isolated neutral Zr–Ru atom pair, lowest electronic state found, the interaction energy over the bare nuclei's repulsion by scalar-relativistic r2SCAN (remark: not checked against measurements) -> Coulomb screening function at an internuclear distance of 0.3 Å 0.124, Coulomb screening function at an internuclear distance of 0.35 Å 0.0986, Coulomb screening function at an internuclear distance of 0.4 Å 0.0800, Coulomb screening function at an internuclear distance of 0.45 Å 0.0631, Coulomb screening function at an internuclear distance of 0.5 Å 0.0505, Coulomb screening function at an internuclear distance of 0.6 Å 0.0341
isolated neutral Tc–La atom pair, lowest electronic state found, the interaction energy over the bare nuclei's repulsion by scalar-relativistic r2SCAN (remark: not checked against measurements; r2SCAN's free Tc atom has a configuration that isn't the lowest in CCSD(T); r2SCAN's free La atom has a configuration that isn't the lowest in CCSD(T)) -> Coulomb screening function at an internuclear distance of 1.1 Å 0.00486, Coulomb screening function at an internuclear distance of 1.2 Å 0.00321, Coulomb screening function at an internuclear distance of 1.3 Å 0.00207, Coulomb screening function at an internuclear distance of 1.4 Å 0.00128, Coulomb screening function at an internuclear distance of 1.5 Å 0.000728, Coulomb screening function at an internuclear distance of 1.6 Å 0.000351
isolated neutral He–Si atom pair, lowest electronic state found, the interaction energy over the bare nuclei's repulsion by scalar-relativistic r2SCAN (remark: not checked against measurements) -> Coulomb screening function at an internuclear distance of 0.6 Å 0.0989, Coulomb screening function at an internuclear distance of 0.7 Å 0.0685, Coulomb screening function at an internuclear distance of 0.8 Å 0.0468, Coulomb screening function at an internuclear distance of 0.9 Å 0.0318, Coulomb screening function at an internuclear distance of 1 Å 0.0217, Coulomb screening function at an internuclear distance of 1.1 Å 0.0150
isolated neutral Si–Rb atom pair, lowest electronic state found, the interaction energy over the bare nuclei's repulsion by scalar-relativistic r2SCAN (remark: not checked against measurements) -> Coulomb screening function at an internuclear distance of 0.2 Å 0.261, Coulomb screening function at an internuclear distance of 0.25 Å 0.202, Coulomb screening function at an internuclear distance of 0.3 Å 0.158, Coulomb screening function at an internuclear distance of 0.35 Å 0.126, Coulomb screening function at an internuclear distance of 0.4 Å 0.103, Coulomb screening function at an internuclear distance of 0.45 Å 0.0862